Simulation summary

Within a learned potential, on slabs that it relaxed and DFT didn't, tetragonal neodymium tantalate (NdTaO₄) (I-4, no. 82) is found to have a mean surface energy of the equilibrium shape, from slabs that a learned potential relaxed and DFT didn't of 0.82 J/m², a share of the equilibrium shape on its main form of face, from slabs that a learned potential relaxed and DFT didn't of 44 %, a flatness of the equilibrium shape, from slabs that a learned potential relaxed and DFT didn't of 1.27, an elongation of the equilibrium shape, from slabs that a learned potential relaxed and DFT didn't of 1 and a sphericity of the equilibrium shape, from slabs that a learned potential relaxed and DFT didn't of 0.90.
hexagonal barium nickel niobate (Ba₃NiNb₂O₉) (P6₃/mmc, no. 194) was studied in a learned potential, on slabs that it relaxed and DFT didn't, where its mean surface energy of the equilibrium shape, from slabs that a learned potential relaxed and DFT didn't equals 1.19 J/m², its share of the equilibrium shape on its main form of face, from slabs that a learned potential relaxed and DFT didn't equals 31 %, its flatness of the equilibrium shape, from slabs that a learned potential relaxed and DFT didn't equals 1, its elongation of the equilibrium shape, from slabs that a learned potential relaxed and DFT didn't equals 1.06 and its sphericity of the equilibrium shape, from slabs that a learned potential relaxed and DFT didn't equals 0.95.
Cs2KNbF6 (I4/mmm) was studied in a learned potential, on slabs that it relaxed and DFT didn't, where its mean surface energy of the equilibrium shape, from slabs that a learned potential relaxed and DFT didn't equals 0.39 J/m², its share of the equilibrium shape on its main form of face, from slabs that a learned potential relaxed and DFT didn't equals 37 %, its flatness of the equilibrium shape, from slabs that a learned potential relaxed and DFT didn't equals 1, its elongation of the equilibrium shape, from slabs that a learned potential relaxed and DFT didn't equals 1.06 and its sphericity of the equilibrium shape, from slabs that a learned potential relaxed and DFT didn't equals 0.95.
Within a learned potential, on slabs that it relaxed and DFT didn't, tetragonal zinc metagermanate (ZnGeO₃) (P4/mbm, no. 127) is found to have a mean surface energy of the equilibrium shape, from slabs that a learned potential relaxed and DFT didn't of 0.50 J/m², a share of the equilibrium shape on its main form of face, from slabs that a learned potential relaxed and DFT didn't of 62 %, a flatness of the equilibrium shape, from slabs that a learned potential relaxed and DFT didn't of 1, an elongation of the equilibrium shape, from slabs that a learned potential relaxed and DFT didn't of 3.3 and a sphericity of the equilibrium shape, from slabs that a learned potential relaxed and DFT didn't of 0.79.
Within a learned potential, on slabs that it relaxed and DFT didn't, hexagonal CaFe₃B₂ (P6/mmm, no. 191) is found to have a mean surface energy of the equilibrium shape, from slabs that a learned potential relaxed and DFT didn't of 2.06 J/m², a share of the equilibrium shape on its main form of face, from slabs that a learned potential relaxed and DFT didn't of 23 %, a flatness of the equilibrium shape, from slabs that a learned potential relaxed and DFT didn't of 1.15, an elongation of the equilibrium shape, from slabs that a learned potential relaxed and DFT didn't of 1 and a sphericity of the equilibrium shape, from slabs that a learned potential relaxed and DFT didn't of 0.97.
Within a learned potential, on slabs that it relaxed and DFT didn't, RbRuF4 (Amm2) is found to have a mean surface energy of the equilibrium shape, from slabs that a learned potential relaxed and DFT didn't of 0.46 J/m², a share of the equilibrium shape on its main form of face, from slabs that a learned potential relaxed and DFT didn't of 29 %, a flatness of the equilibrium shape, from slabs that a learned potential relaxed and DFT didn't of 1.02, an elongation of the equilibrium shape, from slabs that a learned potential relaxed and DFT didn't of 1.11 and a sphericity of the equilibrium shape, from slabs that a learned potential relaxed and DFT didn't of 0.95.
Within a learned potential, on slabs that it relaxed and DFT didn't, cubic Tl₂Ba₂Cu₃F₁₂ (Pn-3, no. 201) is found to have a mean surface energy of the equilibrium shape, from slabs that a learned potential relaxed and DFT didn't of 0.39 J/m², a share of the equilibrium shape on its main form of face, from slabs that a learned potential relaxed and DFT didn't of 51 %, a flatness of the equilibrium shape, from slabs that a learned potential relaxed and DFT didn't of 1, an elongation of the equilibrium shape, from slabs that a learned potential relaxed and DFT didn't of 1 and a sphericity of the equilibrium shape, from slabs that a learned potential relaxed and DFT didn't of 0.94.
Ta2MoAs (P4/nmm) was studied in a learned potential, on slabs that it relaxed and DFT didn't, where its mean surface energy of the equilibrium shape, from slabs that a learned potential relaxed and DFT didn't equals 1.12 J/m², its share of the equilibrium shape on its main form of face, from slabs that a learned potential relaxed and DFT didn't equals 67 %, its flatness of the equilibrium shape, from slabs that a learned potential relaxed and DFT didn't equals 4.07, its elongation of the equilibrium shape, from slabs that a learned potential relaxed and DFT didn't equals 1 and its sphericity of the equilibrium shape, from slabs that a learned potential relaxed and DFT didn't equals 0.67.
YAG (YAG) was studied in a learned potential, on slabs that it relaxed and DFT didn't, where its mean surface energy of the equilibrium shape, from slabs that a learned potential relaxed and DFT didn't equals 2.11 J/m², its share of the equilibrium shape on its main form of face, from slabs that a learned potential relaxed and DFT didn't equals 49 %, its flatness of the equilibrium shape, from slabs that a learned potential relaxed and DFT didn't equals 1, its elongation of the equilibrium shape, from slabs that a learned potential relaxed and DFT didn't equals 1 and its sphericity of the equilibrium shape, from slabs that a learned potential relaxed and DFT didn't equals 0.97.
Within a learned potential, on slabs that it relaxed and DFT didn't, orthorhombic NiO(OH)₂ (P2₁2₁2₁, no. 19) is found to have a mean surface energy of the equilibrium shape, from slabs that a learned potential relaxed and DFT didn't of 0.52 J/m², a share of the equilibrium shape on its main form of face, from slabs that a learned potential relaxed and DFT didn't of 66 %, a flatness of the equilibrium shape, from slabs that a learned potential relaxed and DFT didn't of 1.08, an elongation of the equilibrium shape, from slabs that a learned potential relaxed and DFT didn't of 3.35 and a sphericity of the equilibrium shape, from slabs that a learned potential relaxed and DFT didn't of 0.77.
Within a learned potential, on slabs that it relaxed and DFT didn't, tetragonal KLa₃TeSe₂ (P4/nmm, no. 129) is found to have a mean surface energy of the equilibrium shape, from slabs that a learned potential relaxed and DFT didn't of 0.24 J/m², a share of the equilibrium shape on its main form of face, from slabs that a learned potential relaxed and DFT didn't of 67 %, a flatness of the equilibrium shape, from slabs that a learned potential relaxed and DFT didn't of 4.28, an elongation of the equilibrium shape, from slabs that a learned potential relaxed and DFT didn't of 1 and a sphericity of the equilibrium shape, from slabs that a learned potential relaxed and DFT didn't of 0.63.
trigonal Ti₁₃C₁₂Bi (P3m1, no. 156) was studied in a learned potential, on slabs that it relaxed and DFT didn't, where its mean surface energy of the equilibrium shape, from slabs that a learned potential relaxed and DFT didn't equals 0.77 J/m², its share of the equilibrium shape on its main form of face, from slabs that a learned potential relaxed and DFT didn't equals 72 %, its flatness of the equilibrium shape, from slabs that a learned potential relaxed and DFT didn't equals 5.91, its elongation of the equilibrium shape, from slabs that a learned potential relaxed and DFT didn't equals 1 and its sphericity of the equilibrium shape, from slabs that a learned potential relaxed and DFT didn't equals 0.54.
tetragonal KNb₅O₈ (P4/m, no. 83) was studied in a learned potential, on slabs that it relaxed and DFT didn't, where its mean surface energy of the equilibrium shape, from slabs that a learned potential relaxed and DFT didn't equals 1.32 J/m², its share of the equilibrium shape on its main form of face, from slabs that a learned potential relaxed and DFT didn't equals 57 %, its flatness of the equilibrium shape, from slabs that a learned potential relaxed and DFT didn't equals 1, its elongation of the equilibrium shape, from slabs that a learned potential relaxed and DFT didn't equals 1.41 and its sphericity of the equilibrium shape, from slabs that a learned potential relaxed and DFT didn't equals 0.88.
Within a learned potential, on slabs that it relaxed and DFT didn't, CsLiNi12Sb2O18 (Cm) is found to have a mean surface energy of the equilibrium shape, from slabs that a learned potential relaxed and DFT didn't of 0.77 J/m², a share of the equilibrium shape on its main form of face, from slabs that a learned potential relaxed and DFT didn't of 53 %, a flatness of the equilibrium shape, from slabs that a learned potential relaxed and DFT didn't of 2.85, an elongation of the equilibrium shape, from slabs that a learned potential relaxed and DFT didn't of 1.02 and a sphericity of the equilibrium shape, from slabs that a learned potential relaxed and DFT didn't of 0.74.
LiSi3As3 (P63/m) was studied in a learned potential, on slabs that it relaxed and DFT didn't, where its mean surface energy of the equilibrium shape, from slabs that a learned potential relaxed and DFT didn't equals 0.47 J/m², its share of the equilibrium shape on its main form of face, from slabs that a learned potential relaxed and DFT didn't equals 80 %, its flatness of the equilibrium shape, from slabs that a learned potential relaxed and DFT didn't equals 1, its elongation of the equilibrium shape, from slabs that a learned potential relaxed and DFT didn't equals 2.92 and its sphericity of the equilibrium shape, from slabs that a learned potential relaxed and DFT didn't equals 0.80.
cubic ordered InAs₀.₂₅P₀.₇₅ (P-43m, no. 215) was studied in a learned potential, on slabs that it relaxed and DFT didn't, where its mean surface energy of the equilibrium shape, from slabs that a learned potential relaxed and DFT didn't equals 0.85 J/m², its share of the equilibrium shape on its main form of face, from slabs that a learned potential relaxed and DFT didn't equals 96 %, its flatness of the equilibrium shape, from slabs that a learned potential relaxed and DFT didn't equals 1, its elongation of the equilibrium shape, from slabs that a learned potential relaxed and DFT didn't equals 1 and its sphericity of the equilibrium shape, from slabs that a learned potential relaxed and DFT didn't equals 0.92.
Within a learned potential, on slabs that it relaxed and DFT didn't, monoclinic Bi₆Nb₅Se₁₆ (Cm, no. 8) is found to have a mean surface energy of the equilibrium shape, from slabs that a learned potential relaxed and DFT didn't of 0.70 J/m², a share of the equilibrium shape on its main form of face, from slabs that a learned potential relaxed and DFT didn't of 30 %, a flatness of the equilibrium shape, from slabs that a learned potential relaxed and DFT didn't of 1.67, an elongation of the equilibrium shape, from slabs that a learned potential relaxed and DFT didn't of 1.06 and a sphericity of the equilibrium shape, from slabs that a learned potential relaxed and DFT didn't of 0.91.
ZnAs2O4 (P42/mbc) was studied in a learned potential, on slabs that it relaxed and DFT didn't, where its mean surface energy of the equilibrium shape, from slabs that a learned potential relaxed and DFT didn't equals 0.43 J/m², its share of the equilibrium shape on its main form of face, from slabs that a learned potential relaxed and DFT didn't equals 52 %, its flatness of the equilibrium shape, from slabs that a learned potential relaxed and DFT didn't equals 1, its elongation of the equilibrium shape, from slabs that a learned potential relaxed and DFT didn't equals 1.59 and its sphericity of the equilibrium shape, from slabs that a learned potential relaxed and DFT didn't equals 0.88.
hexagonal Sr₃GaN₃ (P6₃/m, no. 176) was studied in a learned potential, on slabs that it relaxed and DFT didn't, where its mean surface energy of the equilibrium shape, from slabs that a learned potential relaxed and DFT didn't equals 0.91 J/m², its share of the equilibrium shape on its main form of face, from slabs that a learned potential relaxed and DFT didn't equals 29 %, its flatness of the equilibrium shape, from slabs that a learned potential relaxed and DFT didn't equals 1.39, its elongation of the equilibrium shape, from slabs that a learned potential relaxed and DFT didn't equals 1 and its sphericity of the equilibrium shape, from slabs that a learned potential relaxed and DFT didn't equals 0.93.
Within a learned potential, on slabs that it relaxed and DFT didn't, rhombohedral La₄Ni₂GaSi₃BrF (R3m, no. 160) is found to have a mean surface energy of the equilibrium shape, from slabs that a learned potential relaxed and DFT didn't of 0.61 J/m², a share of the equilibrium shape on its main form of face, from slabs that a learned potential relaxed and DFT didn't of 65 %, a flatness of the equilibrium shape, from slabs that a learned potential relaxed and DFT didn't of 3.73, an elongation of the equilibrium shape, from slabs that a learned potential relaxed and DFT didn't of 1 and a sphericity of the equilibrium shape, from slabs that a learned potential relaxed and DFT didn't of 0.69.
Within a learned potential, on slabs that it relaxed and DFT didn't, chalcopyrite silver gallium sulfide (I-42d, no. 122) (face: (0 0 1)) is found to have a mean surface energy of the equilibrium shape, from slabs that a learned potential relaxed and DFT didn't of 0.61 J/m², a share of the equilibrium shape on its main form of face, from slabs that a learned potential relaxed and DFT didn't of 45 %, a flatness of the equilibrium shape, from slabs that a learned potential relaxed and DFT didn't of 1, an elongation of the equilibrium shape, from slabs that a learned potential relaxed and DFT didn't of 1.17, a sphericity of the equilibrium shape, from slabs that a learned potential relaxed and DFT didn't of 0.93 and a share of the equilibrium shape on {001}, from slabs that a learned potential relaxed and DFT didn't of 0.00 %.
tetragonal Pd₁₁S₂ (P-4m2, no. 115) was studied in a learned potential, on slabs that it relaxed and DFT didn't, where its mean surface energy of the equilibrium shape, from slabs that a learned potential relaxed and DFT didn't equals 1.27 J/m², its share of the equilibrium shape on its main form of face, from slabs that a learned potential relaxed and DFT didn't equals 36 %, its flatness of the equilibrium shape, from slabs that a learned potential relaxed and DFT didn't equals 1.66, its elongation of the equilibrium shape, from slabs that a learned potential relaxed and DFT didn't equals 1 and its sphericity of the equilibrium shape, from slabs that a learned potential relaxed and DFT didn't equals 0.91.
tetragonal KNb₁₃Bi₂ (P4/nmm, no. 129) was studied in a learned potential, on slabs that it relaxed and DFT didn't, where its mean surface energy of the equilibrium shape, from slabs that a learned potential relaxed and DFT didn't equals 0.34 J/m², its share of the equilibrium shape on its main form of face, from slabs that a learned potential relaxed and DFT didn't equals 86 %, its flatness of the equilibrium shape, from slabs that a learned potential relaxed and DFT didn't equals 11.19, its elongation of the equilibrium shape, from slabs that a learned potential relaxed and DFT didn't equals 1 and its sphericity of the equilibrium shape, from slabs that a learned potential relaxed and DFT didn't equals 0.41.
Within a learned potential, on slabs that it relaxed and DFT didn't, tetragonal Cs₂PtIn₄ (I4/mmm, no. 139) is found to have a mean surface energy of the equilibrium shape, from slabs that a learned potential relaxed and DFT didn't of 0.18 J/m², a share of the equilibrium shape on its main form of face, from slabs that a learned potential relaxed and DFT didn't of 49 %, a flatness of the equilibrium shape, from slabs that a learned potential relaxed and DFT didn't of 2.17, an elongation of the equilibrium shape, from slabs that a learned potential relaxed and DFT didn't of 1 and a sphericity of the equilibrium shape, from slabs that a learned potential relaxed and DFT didn't of 0.83.